Pb₂VO₂F₅ in No. 2 | r2SCAN | minimum V–O interatomic distance 1.64 Å | minimum V–F interatomic distance 1.87 Å | minimum Pb–F interatomic distance 2.34 Å
Ca₂Ti₆O₁₁N₂ in No. 8 | r2SCAN | minimum Ti–O interatomic distance 1.76 Å | minimum Ti–N interatomic distance 1.80 Å | minimum Ca–O interatomic distance 2.44 Å
(H3O)C2O2Cl2F·5H2O in P-1 | r2SCAN+rVV10 | minimum H–O interatomic distance 0.98 Å | minimum C–O interatomic distance 1.24 Å | minimum C–F interatomic distance 1.35 Å | minimum C–Cl interatomic distance 1.77 Å
CaHfBr₆ in No. 162 | r2SCAN+rVV10 | minimum Hf–Br interatomic distance 2.62 Å | minimum Ca–Br interatomic distance 2.89 Å
CaFe₂Ge₃ in No. 63 | r2SCAN | minimum Fe–Ge interatomic distance 2.39 Å | minimum Ca–Ge interatomic distance 3.04 Å
TaNb5 in Cmmm | r2SCAN | nearest-neighbour Nb–Nb distance 2.84 Å | minimum Ta–Nb interatomic distance 2.85 Å
V2OF5 in P1 | r2SCAN+U | minimum V–O interatomic distance 1.64 Å | minimum V–F interatomic distance 1.90 Å
KLiTiSe₃ in No. 15 | r2SCAN+rVV10 | minimum Ti–Se interatomic distance 2.33 Å | minimum Li–Se interatomic distance 2.53 Å | minimum K–Se interatomic distance 3.38 Å
Ta3Sn in P4/mmm | r2SCAN | minimum Ta–Sn interatomic distance 2.91 Å | nearest-neighbour Ta–Ta distance 2.91 Å
Y4SeS3 in P63/mmc | r2SCAN | minimum Y–S interatomic distance 2.72 Å | minimum Y–Se interatomic distance 2.94 Å
Rb₂HgV₂O₇ in No. 166 | r2SCAN | minimum V–O interatomic distance 1.68 Å | minimum Hg–O interatomic distance 2.34 Å | minimum Rb–O interatomic distance 3.05 Å
C₁₀H₁₄B₂CdCl₄N₂O₄ in No. 2 | r2SCAN+rVV10 | minimum H–O interatomic distance 0.98 Å | minimum N–H interatomic distance 1.03 Å | minimum H–C interatomic distance 1.08 Å | minimum B–O interatomic distance 1.35 Å | nearest-neighbour C–C distance 1.38 Å | minimum H–Cl interatomic distance 2.07 Å
Sr2CoPtO6 in P-1 | r2SCAN+U | minimum Co–O interatomic distance 1.90 Å | minimum Pt–O interatomic distance 1.98 Å | minimum Sr–O interatomic distance 2.49 Å
Fe4CoSiB2 in I4/mcm | r2SCAN | nearest-neighbour B–B distance 1.89 Å | minimum Fe–B interatomic distance 2.14 Å | minimum Co–B interatomic distance 2.20 Å | minimum Fe–Si interatomic distance 2.35 Å
NdSmO₂(O₂) in No. 8 | r2SCAN | nearest-neighbour O–O distance 1.49 Å | minimum Sm–O interatomic distance 2.32 Å | minimum Nd–O interatomic distance 2.34 Å
MoPd₅Cu₄ in No. 123 | r2SCAN | minimum Pd–Cu interatomic distance 2.59 Å | minimum Mo–Pd interatomic distance 2.74 Å